First-principles data

(110)-oriented Ca₅Mg surface (#123), 5.6 Å film by DFT (LDA) => work function 2.65 eV
(101)-oriented Nb₅VW₄ surface (#123), 9.4 Å film by hybrid DFT (HSE06) => work function 3.83 eV
(100)-oriented TiNbMoCo surface (#44), 6.4 Å film by DFT-PBEsol => work function 4.05 eV
(010)-oriented Ta₄Pd surface (#69), 6.7 Å film by r2SCAN+SOC => work function 4.73 eV
(110)-oriented NiAu₄Cu₅ surface (#123), 7.9 Å film by DFT-PBEsol => work function 5.02 eV
V₅Cr₃, film, in (110) orientation,, about 8 Å thick by DFT-PBEsol => work function 4.83 eV
Ca3Zn2Si4 (C2/m), (010) surface, 6.1 Å film by SOGGA (remark: doubtful: the cell's symmetry or starting geometry may have kept it from a lower structure) => work function 3.75 eV
(101)-oriented RhAuIn₄ surface (#123), 3.7 Å film by hybrid DFT (HSE06) (remark: doubtful) => work function 3.91 eV